We ran LAK on V_O in a TiN(001)/a-Al2O3/TiN(001) stack (in a-Al2O3, 5.3 Å from the outermost atomic plane of the electrode at interface 2, coordinated by 3 Al, 8.6×10¹³ cm⁻²) (remark: one site in one model; not checked against measurements) and found that its defect formation energy at the electrode Fermi level, referenced to O2 molecules is 5.99 eV, its scavenging energy to move this site's O into the electrode (negative if favourable), on an inner site of the electrode's N, which is pushed towards the interface or into it is 6.56 eV, its O scavenging energy with this site's O substituting at an already empty N site in the electrode (negative = energy gain) is 1.49 eV and its energy to move O from this site to the nearer interface (negative if favorable) is 1.31 eV. We ran optB88-vdW//rev-vdW-DF2 on decomposition of surface-bound SiH3OC(CH3)(CHC(CH3)(O)) to adsorbed acetylacetonate and adsorbed SiH3 on nickel (111) (acac: acetylacetonate) (remark: the same calculation in rev-vdW-DF2 missed its lab check; the path may rise further; it probably has a faster way to split; only an estimate, as no saddle converged) and found that its TS energy vs. gas-phase reactant is -0.74 eV. We ran HSE06 on r2SCAN+rVV10 geometries on Al0.67Sc0.33N, layered hexagonal, buckling suppressed by constraint, Hf dopant on 6.25% and compensating V_cation on 2.08% of cation sites (fully relaxed, single Al28Sc16Hf3N48 SQS) (remark: not checked against measurements) and found that its valence band offset relative to the wurtzite phase (anion-aligned) is 0.53 eV and its conduction band minimum relative to that of the wurtzite phase, anion-aligned is -0.53 eV. When the reaction Ta(NMe2)5 → C10H29N5Ta* + H* (by C-H scission; Ta(NMe2)5 = pentakis(dimethylamido)tantalum) at a full inhibitor layer of aniline (bound by aniline → C6H6N* + ½ H2; 1.9 per nm²), less one molecule per cell, on bare Ru(0001) (1.57 nm² cell, gas at 10 Pa) is calculated with transition-state theory on rev-vdW-DF2//r2SCAN+rVV10 (remark: not checked against measurements; with estimated vibrations), the Arrhenius E_a of the reaction from the adsorbed state at 250 °C is 0.24 eV, the log10[k(250 °C)/s⁻¹] for the adsorbed precursor state reacting is 7.2, the log10 k_r (reverse reaction, k_r in s⁻¹) at 250 °C is 4.9 and the base-10 logarithm of the reactive sticking coefficient, 250 °C is -3.2. We ran LDA on Mg-doped polar orthorhombic ZrO2 (Pca2₁) with Mg on 3.12% of cation sites and charge-compensating vacancies on 1.56% of O sites ((111)-oriented film, ε = -3% (biaxial), one Zr31MgO63 special quasirandom structure, monodomain, x1 along the long cell axis, x3 along P referenced to fluorite) (remark: not checked against measurements) and found that its piezoelectric tensor component e33 is -3.04 C m⁻², its piezoelectric tensor component e31 is -0.67 C m⁻², its piezoelectric tensor component e32 is -2.23 C m⁻², its piezoelectric tensor component e15 is -0.08 C m⁻² and its piezoelectric tensor component e24 is 0.84 C m⁻². We ran LDA on r2SCAN+rVV10 geometries on a shorted capacitor of polar (Pca21) HfO2 (001) between Si-ended MoSi2(001) electrodes (8 cation planes thick, tetragonal MoSi2 strained to fit the film, abrupt single-domain model, polarization counted from cubic fluorite) (remark: the same calculation in r2SCAN+rVV10 missed its lab check; includes any change in the interface's bonding) and found that its change in electron barrier height on polarisation reversal (pointing away from the electrode minus towards it) is -0.62 eV. When gaseous Me2S2 (name: dimethyl disulfide) is calculated with ωB97X-D3(BJ), the Hirshfeld partial charge of each CH3 moiety is 0.02 e and the Hirshfeld (stockholder) charge of each S atom is -0.02 e. We ran a collision-limit estimate on ωB97M(2)//PBE0-D3(BJ) on the gas-phase reaction Mo(OEt)5 → Mo(OEt)4 + OEt (remark: not checked against measurements) and found that its log10 of an upper bound on the high-pressure rate constant in s⁻¹ at 200 °C is -14.4, its log10 of an upper bound on the high-pressure rate constant in s⁻¹ at 300 °C is -8.2 and its log10 of an upper bound on the high-pressure rate constant in s⁻¹ at 400 °C is -3.9. We ran scalar-relativistic r2SCAN on an isolated Pd⁰–Ta⁰ atom pair (spin-polarized (unrestricted), lowest state found) and found that its net number of unpaired electrons at 1 Å is 3, its net number of unpaired electrons at 1.1 Å is 3, its net number of unpaired electrons at 1.2 Å is 3, its net number of unpaired electrons at 1.3 Å is 3, its net number of unpaired electrons at 1.4 Å is 3 and its net number of unpaired electrons at 1.5 Å is 3. When the reaction Sn (second layer) + Si (top layer) → Sn (top layer) + Si (second layer) (direct exchange between the top two layers; the two bonded atoms swap places directly, with no adatom or vacancy to help) on clean Si(001)-2×1 at an in-plane strain of −3.0% (slab model with a 2.22 nm² lateral cell) is calculated with r2SCAN+rVV10 (remark: not checked against measurements), the reaction energy (negative = exothermic) is -0.83 eV. When the H_{i} defect in vanadium [Im-3m, No. 229] (most favorable position, H 4-fold coordinated by V) is calculated with r2SCAN (remark: run without spin, though r2SCAN would give the crystal moments; rough, from a coarse k-mesh), the relaxation volume is 2.6 Å3. When the aqueous half-reaction [VO2Cl(OH)]⁻ + H2O + H⁺ + e⁻ ⇌ [VOCl(OH)2(H2O)]⁻ is calculated with ωB97M-V/SMD//B3LYP-D4 with no outer waters (remark: this method missed its lab check; the method's mean absolute error on like measurements is 0.49 V), the standard electrode potential vs SHE is 0.58 V. We ran rev-vdW-DF2//r2SCAN+rVV10 on the reaction MoO2Cl2 → MoO2Cl* + Cl* on bare tetragonal W2N(001), of the β-Mo2N type (1.46 nm² of surface per supercell) (remark: r2SCAN+rVV10 missed its lab check on barriers; a lower path may exist; its electronic state is in doubt; the slab has a lower form) and found that its activation energy from the adsorbed state is 0.46 eV and its transition-state energy relative to the separated reactants is -5.58 eV. We ran PW6B95-D3(BJ)//ωB97X-D3(BJ) on the gas-phase reaction Hf(MeCp)2(CH3)2 + HOSiH2OSiH2OH → Hf(OSiH2OSiH2OH)(MeCp)(CH3)2 + MeCpH (second reactant: a molecular model of a pair of neighbouring silanols; surface modeled: silica; MeCpH: 1-methylcyclopentadiene) (remark: not checked against measurements; the new group bends back onto the metal, which a surface may not allow) and found that its enthalpy of reaction at 298 K is -14.8 kJ/mol. When a free-standing (100) film of 6 cation layers cut from antipolar orthorhombic (Pbca) ZrO2 (indexed on a 10.1 × 5.3 × 5.1 Å cell, with 1 × (O replaced by NH) on each face per 27 Å² cell) is calculated with HSE06 on r2SCAN+rVV10 geometries (remark: not checked against measurements), the specific surface energy (mean of both faces, relative to the crystal and free NH3 and H2O at 0 K) is 2.47 J/m², the relative energy (references: monoclinic P21/c bulk, free NH3 and free H2O, 0 K) is 743.4 meV per cation, the parent bulk phase energy with the monoclinic (P21/c) bulk set to zero is 55.1 meV per cation and the energy per O-to-NH exchange on the clean film by reaction with NH3 and loss of H2O (products minus reactants) is 1.204 eV. We ran LDA on r2SCAN+rVV10 geometries on a free-standing Hf0.5Zr0.5O2 slab (parent phase: tetragonal P42/nmc, orientation: (112), cation layers: 8) (Miller indices referred to a 3.6 × 3.6 × 5.2 Å cell, alternating Hf and Zr planes, 3 HF adsorbed per 37 Å² cell on each surface) (remark: not checked against measurements; it may have no barrier to the lower form; only metastable) and found that its specific surface energy (mean of both faces, relative to the crystal and free HF at 0 K) is -1.10 J/m² and its E_rel w.r.t. monoclinic P21/c bulk and HF(g) at 0 K is -230.7 meV per cation. When an isolated pair of neutral Mn and Rb atoms (lowest electronic state found, relative to the separate atoms) is calculated with scalar-relativistic Hartree-Fock (remark: not checked against measurements), the pair potential V(r) at r = 1.2 Å is 58.21 eV, the pair potential V(r) at r = 1.3 Å is 41.00 eV, the pair potential V(r) at r = 1.4 Å is 29.44 eV, the pair potential V(r) at r = 1.5 Å is 21.67 eV, the pair potential V(r) at r = 1.6 Å is 16.28 eV and the pair potential V(r) at r = 1.8 Å is 9.930 eV. We ran PBEsol on rescaled r2SCAN geometries on an additional O atom in a-Ti35Si22N43 (in one cell, at the highest saddle of the easiest endless path, with nearby atoms Si 1.70, Ti 1.98, Ti 2.09 Å away, without zero-point energy) (remark: not checked against measurements; for H in metallic glasses such barriers are mostly above the measured ones; a learned potential made the glass) and found that its permeation activation energy (per atom, referenced to gas-phase triplet O2) is -2.41 eV. When an isolated V⁰–Ge⁰ atom pair (head-on approach along the lowest potential curve found, at the stated c.m. energy) is calculated with scalar-relativistic CCSD(T) (remark: not checked against measurements), the minimum interatomic separation R_min in a collision at 1 eV is 1.799 angstrom, the minimum interatomic separation R_min in a collision at 3 eV is 1.687 angstrom, the minimum interatomic separation R_min in a collision at 10 eV is 1.494 angstrom, the minimum interatomic separation R_min in a collision at 100 eV is 1.004 angstrom, the minimum interatomic separation R_min in a collision at 300 eV is 0.760 angstrom and the minimum interatomic separation R_min in a collision at 1000 eV is 0.532 angstrom. We ran r2SCAN on a Ga atom (neighbours O at 1.82, 1.84, 1.87 and 1.89 Å; nearest metal Zn at 3.11 Å) in amorphous InGaZnO4 of low density (5.24 g/cm³) (defect-free, quenched sample 7) (remark: not checked against measurements; a learned potential made the glass) and found that its initial-state ΔBE(Ga 1s) vs. the Ga mean in the defect-free film is 0.08 eV. When an O atom (bonded to 4 In; 3.69 Å from the defect) at interstitial H (charge -1; as a hydroxyl; nearest metals In at 2.8 Å, In at 2.8 Å, In at 2.9 Å, In at 3.0 Å and In at 3.1 Å) in amorphous In-Ga-Zn oxide (In:Ga:Zn = 2:1:1) is calculated with r2SCAN (remark: such values missed their lab check; a learned potential made the glass; it may ionize in a larger cell; metals trap two of the electrons, and in HSE06 such forms are almost never as stable as charge +1; includes a lasting rearrangement of the glass), the ¹⁷O quadrupolar coupling constant C_Q is -1.69 MHz and the η_Q is 0.75. When cyclo[CH2CH2CH2CH2CH2CH2] adsorbed on Al-terminated γ-TiAl(110) is calculated with detailed balance with unit sticking on optB88-vdW//rev-vdW-DF2 (remark: the same calculation in rev-vdW-DF2 missed its lab check on binding energies), the common logarithm of the desorption rate coefficient k_des in s⁻¹ at 200 °C is 10.4, the common logarithm of the desorption rate coefficient k_des in s⁻¹ at 300 °C is 11.1 and the common logarithm of the desorption rate coefficient k_des in s⁻¹ at 400 °C is 11.6. When the gas-phase ion-pair formation e⁻ + SiCl2(OtBu) → SiCl2⁻ + OtBu⁺ (rearranged) + e⁻ is calculated with PBE0-D3(BJ)//ωB97X-D3(BJ) (remark: not checked against measurements), the thermochemical threshold at 0 K is 7.73 eV. We ran PBE0-D3(BJ)//ωB97X-D3(BJ) on the gas-phase electron-impact dissociative ionization B(OH)3 + e⁻ → OH⁺ + B(OH)2 + 2e⁻ (remark: not checked against measurements) and found that its thermochemical threshold at 0 K is 19.06 eV.